Calculated properties

formula; space group; method; electronic density of states near the Fermi level (within about 0.2 eV) [states/eV per atom]
tetragonal W₄Pt₃; I4mm; revPBE; 0.617